DFT results

- V2WSi2 (P4/mbm, No. 127), (100) slab, 12.9 Å film: N12 (remark: doubtful: it includes the strain energy of another functional's geometry) E_surf 2.86 J/m^2
- MgMn2Rh3 (P4/mmm, No. 123), Cd atom occupying a Mg lattice site, 1 in 4: r2SCAN meta-GGA unit cell dimension a 3.040 angstrom, lattice constant c 9.268 angstrom, average distance from the dopant site to its 14 nearest neighbors 2.884 angstrom, lattice volume change on a per-atom basis 1.084 %
- Cs2AgPbCl6 (I4/m, No. 87), neutral Ag-on-Pb antisite defect, 40-atom cell: r²SCAN+rVV10 D(E) averaged from about 0.4 eV below to about 0.4 eV above EF 0.210 states/eV per atom
- Rh2ZnIn5 (P42/m, No. 84), (001) slab, 7.1 Å film: vdW-DF3-opt2 D(E) averaged from about 0.2 eV below to about 0.2 eV above EF 0.573 states/eV per atom
- PtAu7 (Fm-3m, No. 225), neutral Au-on-Pt antisite defect, 32-atom cell: r2SCAN meta-GGA mean outward relaxation of the nearest neighbours around the defect 0.018 angstrom, largest atomic shift in the host crystal 0.018 angstrom
- InGa5PAs5 (Cm, No. 8): DFT (PBEsol) volume per atom 23.1 A^3/atom
- RbMgCrF6 (P312): r²SCAN+rVV10 computed bandgap energy 3.65 eV
- Cu2Ni3Ge2 (R-3m, No. 166), (10-11) slab, 10.1 Å film: optPBE-vdW computed bandgap energy 0.00 eV
- CoAsP (P21/c, No. 14): DFT (PBEsol) volume per atom 13.8 A^3/atom
- ZrAg2In (Fm-3m, No. 225): HSE06 hybrid DFT D(E) averaged from about 0.4 eV below to about 0.4 eV above EF 0.320 states/eV per atom
- BaCoTe2O8 (C2/m, No. 12), (100) slab, 8.4 Å film: HLE16 magnetic moment 0.25 Bohr magnetons per atom
- Au2Cu8Ge, (100)-cut slab, about 13 Å thick (on the ordered crystal's own axes): r2SCAN meta-GGA vacuum work function 4.87 eV
- Cd2Zn2Se3Te (R3m, No. 160): DFT (PBEsol) conduction-band effective mass 0.06 m0
- TaNbNiSi2 (Cm, No. 8): r2SCAN meta-GGA volume per atom 14.0 A^3/atom
- V4Pd (Fmmm, No. 69), (100) slab, 10.7 Å film: DFT (PBEsol) E_surf 2.64 J/m^2
- Ni7PdCu4Sn4 (Pmmm, No. 47): MS1 (remark: doubtful: it includes the strain energy of another functional's geometry) enthalpy of mixing ΔH_mix from the Pmmm end members Pd2CuSn and Ni2CuSn 13.19 meV atom⁻¹